Simulation summary

CeCoGeH (space group P4/nmm), (100) surface, 9.9 Å film | hybrid DFT (HSE06) | electron affinity 3.18 eV
SrCa4S5 (space group C2/m), (100) slab, 11.6 Å slab | hybrid DFT (HSE06) | electron affinity 2.81 eV
MgHg2Se3 (space group Imm2), (100) slab, 6.5 Å slab | DFT-LDA | electron affinity 4.44 eV
LiSO3F (space group C2/m), sheet, 1 layer | hybrid DFT (HSE06) | electron affinity 1.36 eV
InGaTe3 (space group P2_1/c), (010) slab, 8.1 Å slab | DFT (r2SCAN) | electron affinity 4.28 eV
Ga4AlN3P2 (space group C2), (100) slab, 11.5 Å slab | DFT (PBEsol) | electron affinity 4.84 eV
GaSBr (space group Pmn2_1), two-dimensional crystal, layer number N = 1 | HSE06+D3 | electron affinity 3.87 eV
CaAg2SiSe4 (space group I222), (100) slab, 7.0 Å slab | hybrid DFT (HSE06) | electron affinity 4.23 eV
InGaSeTe (space group P3m1), two-dimensional crystal, 2-layer | r2SCAN+D3(BJ) (remark: doubtful) | electron affinity 4.93 eV
TlMnSbI6 (space group P312), (11-20) surface, 7.5 Å film | hybrid DFT (HSE06) | electron affinity 3.61 eV
rubidium iodate (space group Pmn2_1), (100) slab, 12.6 Å slab | DFT (PBEsol) | electron affinity 3.15 eV
LiSrP (space group P6_3/mmc), (11-20) slab, 10.9 Å slab | DFT (PBEsol) | electron affinity 2.46 eV
Sr5SnSe6 (space group C2/m), (010) slab, 19.6 Å slab | DFT (r2SCAN) | electron affinity 1.51 eV
AgCuIn2Se4 (space group I-42m), (100) surface, 8.9 Å film | hybrid DFT (HSE06) | electron affinity 5.11 eV
KGeTe3 (space group P-1), (001) slab, 19.6 Å slab | HSEsol+SOC | electron affinity 3.51 eV
indium niobate (space group P2/c), (010) slab, 5.8 Å slab | HSE03 | electron affinity 3.63 eV